Computed values

Formula; System; Functional; Remark; Aluminum-27 A-tensor principal value closest to zero [MHz]; Aluminum-27 A-tensor principal value ranked second by magnitude [MHz]; ²⁷Al principal hyperfine constant Aii (largest in magnitude) [MHz]
wurtzite AlN; pair made of substitutional carbon on the nitrogen site and substitutional calcium on the aluminum site (C_N–Ca_Al), charge +1, spin 1/2, about Cs symmetry, nucleus: Al with 4 N at 1.85 to 1.91 Å, 1.91 Å from the atom with the most spin, mean of 2 alike; HSE; "this charge is never the stable one; the isotropic part lacks core polarization"; -26.3; -28.6; -29.5